Computed values

rev-vdW-DF2 run on AlBN₂ in Cm, B_Al (q = 0) center, 32-atom supercell finished: mean outward shift of the defect site's first shell of neighbours = -0.208 Å, largest shift of a host atom = 0.230 Å
DFT (PBE) run on HfZrTiN₃ in P3m1, V_N (q = 0) center (next to 3 Hf and 3 Ti), 24-atom supercell finished: mean outward shift of the defect site's first shell of neighbours = 0.049 Å, largest shift of a host atom = 0.080 Å
DFT (PBE) run on LiCuIn₂Se₄ in I-4, Cu_In (q = 0) center (site 2 of 2), 32-atom supercell finished: mean outward shift of the defect site's first shell of neighbours = -0.180 Å, largest shift of a host atom = 0.185 Å
DFT (PBE) run on Mg₂Zn₃O₅ in R3m, V_O (q = 0) center (site 5 of 5), 30-atom supercell finished: mean outward shift of the defect site's first shell of neighbours = -0.060 Å, largest shift of a host atom = 0.282 Å
DFT (PBE) run on Ru₃Rh₂NiAl₆ in C2/m, V_Al (q = 0) center (next to 2 Ni, 2 Rh and 4 Ru), 24-atom supercell finished: mean outward shift of the defect site's first shell of neighbours = -0.040 Å, largest shift of a host atom = 0.093 Å
DFT (PBE) run on Hg₂PBr in R3m, Br_P (q = 0) center, 28-atom supercell finished: mean outward shift of the defect site's first shell of neighbours = 0.269 Å, largest shift of a host atom = 0.711 Å
DFT (PBE) run on GeSi₂ in P-1, Si_Ge (q = 0) center (next to 1 Ge and 3 Si), 24-atom supercell finished: mean outward shift of the defect site's first shell of neighbours = -0.037 Å, largest shift of a host atom = 0.043 Å
DFT (PBE) run on SnSi7 in P-43m, neutral Sn vacancy, 32-atom cell finished: mean outward shift of the defect site's first shell of neighbours = -0.263 Å, largest shift of a host atom = 0.263 Å
DFT-LDA run on AlNbN2 in R-3m, neutral N vacancy, 28-atom cell finished: mean outward shift of the defect site's first shell of neighbours = 0.048 Å, largest shift of a host atom = 0.066 Å
DFT (PBEsol) run on WRu₂IrO₈ in Cmmm, V_O (q = 0) center (next to 1 Ir and 2 Ru), 24-atom supercell finished: mean outward shift of the defect site's first shell of neighbours = -0.313 Å, largest shift of a host atom = 0.493 Å
DFT (PBE) run on CSi₃ in Fmm2, V_Si (q = 0) center (next to 1 C), 32-atom supercell (remark: doubtful: the result may have an error that comes from the set-up or the analysis) finished: mean outward shift of the defect site's first shell of neighbours = 0.413 Å
r2SCAN meta-GGA run on Cu3SbSe4 in I-42m, neutral Sb-on-Cu antisite (site 1 of 2), 32-atom cell finished: mean outward shift of the defect site's first shell of neighbours = 0.353 Å, largest shift of a host atom = 0.382 Å
PBE+D3(BJ) run on HfTiS₃Se in P3m1, V_Se (q = 0) center, 24-atom supercell finished: mean outward shift of the defect site's first shell of neighbours = 0.023 Å, largest shift of a host atom = 0.023 Å
rev-vdW-DF2 run on graphite (C) in P6₃/mmc, V_C (q = 0) center (site 2 of 2), 48-atom supercell finished: mean outward shift of the defect site's first shell of neighbours = 0.017 Å, largest shift of a host atom = 0.038 Å
DFT-LDA run on PtPdGeSi in Pm, V_Ge (q = 0) center (next to 2 Pd, 4 Pt and 2 Si), 32-atom supercell finished: mean outward shift of the defect site's first shell of neighbours = -0.033 Å, largest shift of a host atom = 0.110 Å
DFT (PBE) run on ZrTa3C4 in P21/m, neutral Ta vacancy (site 2 of 3), 32-atom cell finished: mean outward shift of the defect site's first shell of neighbours = 0.072 Å, largest shift of a host atom = 0.112 Å
DFT (PBEsol) run on TiMoAl₄ in Amm2, V_Ti (q = 0) center, (010) biaxial strain ε = -1% (indexed on the ordered crystal's axes), 36 atoms per cell finished: mean outward shift of the defect site's first shell of neighbours = -0.032 Å, largest shift of a host atom = 0.196 Å
r2SCAN meta-GGA run on KNi₂Se₂ in I4/mmm, V_K (q = 0) center, 25-atom supercell finished: mean outward shift of the defect site's first shell of neighbours = -0.018 Å, largest shift of a host atom = 0.128 Å
DFT (PBEsol) run on Fe₃Sn in Fm-3m, Fe_Sn (q = 0) center, 32-atom supercell finished: mean outward shift of the defect site's first shell of neighbours = -0.151 Å, largest shift of a host atom = 0.151 Å
DFT (PBEsol) run on Cd₆SSe₅ in P3m1, V_Cd (q = 0) center (site 6 of 6), 36-atom supercell finished: mean outward shift of the defect site's first shell of neighbours = -0.246 Å, largest shift of a host atom = 0.304 Å
DFT (PBE) run on Al₄C₃ in C2/m, V_Al (q = 0) center (site 2 of 2), biaxially strained by +1.2% in the (11-20) plane, cell of 28 atoms finished: mean outward shift of the defect site's first shell of neighbours = 0.177 Å, largest shift of a host atom = 0.287 Å
r2SCAN meta-GGA run on Cu3Au-type HfIr₃, V_Ir (q = 0) center, 32-atom supercell finished: mean outward shift of the defect site's first shell of neighbours = -0.012 Å, largest shift of a host atom = 0.049 Å
DFT (PBEsol) run on In4GaAs5 in Cm, neutral As vacancy (site 2 of 5), 30-atom cell finished: mean outward shift of the defect site's first shell of neighbours = -0.345 Å, largest shift of a host atom = 0.413 Å
r2SCAN meta-GGA run on Sn2Si3Ge5 in Cm, neutral Si vacancy (site 1 of 2), 30-atom cell finished: mean outward shift of the defect site's first shell of neighbours = -0.352 Å, largest shift of a host atom = 0.407 Å